DFT results

Task: estimate the r²SCAN result for Bi2InNa3S6 (C2/m).
Answer: per-atom electron population of the occupied S(3p) states 4.9 and centroid of the occupied S 3p PDOS (E_VBM = 0) -2.05 eV

Q: What does r2SCAN+U give for K2Fe2NpO6 (Cm)?
A: The per-atom electron population of the occupied Np(5f) states is 3.6, the centroid of the occupied Np 5f PDOS (E_VBM = 0) is -2.53 eV, the per-atom electron population of the occupied O(2p) states is 4.9 and the centroid of the occupied O 2p PDOS (E_VBM = 0) is -3.49 eV.

Task: estimate the r2SCAN+rVV10 result for Bi2Po2Se (R-3m).
Answer: per-atom electron population of the occupied Bi(6s) states 2.0, centroid of the occupied Bi 6s PDOS (E_VBM = 0) -10.72 eV, per-atom electron population of the occupied Bi(6p) states 2.6, per-atom electron population of the occupied Po(6p) states 4.2, centroid of the occupied Po 6p PDOS (E_VBM = 0) -2.24 eV and per-atom electron population of the occupied Se(4p) states 4.6

Task: estimate the r2SCAN+rVV10 result for C3H9F5OSiTe (P21/c).
Answer: per-atom electron population of the occupied F(2p) states 5.5 and centroid of the occupied F 2p PDOS (E_VBM = 0) -4.35 eV

Q: What does r²SCAN give for PSc4Se2Te (P2/m)?
A: The per-atom electron population of the occupied Sc(3d) states is 1.9, the occupied Sc 3d band center relative to the Fermi level is -3.08 eV, the per-atom electron population of the occupied P(3p) states is 4.1, the occupied P 3p band center relative to the Fermi level is -3.67 eV, the per-atom electron population of the occupied Te(5s) states is 1.7 and the occupied Te 5s band center relative to the Fermi level is -12.81 eV.

Q: What does r²SCAN give for FeRuSi2 (P4/mmm)?
A: The per-atom electron population of the occupied Fe(3d) states is 7.2, the occupied Fe 3d band center relative to the Fermi level is -2.41 eV, the per-atom electron population of the occupied Ru(4d) states is 7.6, the occupied Ru 4d band center relative to the Fermi level is -3.59 eV, the per-atom electron population of the occupied Si(3p) states is 2.7 and the occupied Si 3p band center relative to the Fermi level is -5.75 eV.

Task: estimate the r2SCAN+rVV10 result for AgScSnTe3 (Cmcm).
Answer: per-atom electron population of the occupied Ag(4d) states 9.8, centroid of the occupied Ag 4d PDOS (E_VBM = 0) -4.80 eV, per-atom electron population of the occupied Sc(3d) states 1.7, centroid of the occupied Sc 3d PDOS (E_VBM = 0) -2.33 eV, per-atom electron population of the occupied Sn(5s) states 1.9 and centroid of the occupied Sn 5s PDOS (E_VBM = 0) -6.43 eV

Q: What does r²SCAN give for AgGa3Zn4 (C2/m)?
A: The per-atom electron population of the occupied Ag(4d) states is 9.7, the occupied Ag 4d band center relative to the Fermi level is -5.54 eV, the per-atom electron population of the occupied Zn(3d) states is 10, the occupied Zn 3d band center relative to the Fermi level is -7.86 eV, the per-atom electron population of the occupied Ga(4s) states is 1.4 and the occupied Ga 4s band center relative to the Fermi level is -6.39 eV.

Task: estimate the r2SCAN+rVV10 result for Br2ClInSn (Imm2).
Answer: per-atom electron population of the occupied Br(4p) states 5.3, centroid of the occupied Br 4p PDOS (E_VBM = 0) -2.96 eV, per-atom electron population of the occupied Cl(3p) states 5.4 and centroid of the occupied Cl 3p PDOS (E_VBM = 0) -3.69 eV

Task: estimate the r2SCAN+rVV10 result for Rb2YBiS4 (P2/m).
Answer: per-atom electron population of the occupied S(3p) states 4.9 and centroid of the occupied S 3p PDOS (E_VBM = 0) -1.72 eV

Q: What does r²SCAN give for LiZn(SO4)F (Pnma)?
A: The per-atom electron population of the occupied Zn(3d) states is 10, the centroid of the occupied Zn 3d PDOS (E_VBM = 0) is -3.83 eV, the per-atom electron population of the occupied S(3p) states is 1.2, the centroid of the occupied S 3p PDOS (E_VBM = 0) is -6.35 eV, the per-atom electron population of the occupied O(2p) states is 5.0 and the centroid of the occupied O 2p PDOS (E_VBM = 0) is -3.10 eV.

Q: What does r2SCAN+rVV10 give for BrCl3MgRb2 (Immm)?
A: The per-atom electron population of the occupied Rb(4p) states is 6.0, the centroid of the occupied Rb 4p PDOS (E_VBM = 0) is -8.83 eV, the per-atom electron population of the occupied Br(4p) states is 5.8, the centroid of the occupied Br 4p PDOS (E_VBM = 0) is -1.23 eV, the per-atom electron population of the occupied Cl(3p) states is 5.8 and the centroid of the occupied Cl 3p PDOS (E_VBM = 0) is -1.20 eV.